Simulation summary

Calculations on Al2AsSb (P3m1) (on the lattice of Ga2AsSb) with WC yield a theoretical lowest direct band-gap energy E_dir of 0.314 eV.
With DFT-PBE, we obtain for a two-dimensional structure of ordered Ge₀.₅Sn₀.₅Se₂ a theoretical lowest direct band-gap energy E_dir of 0.422 eV.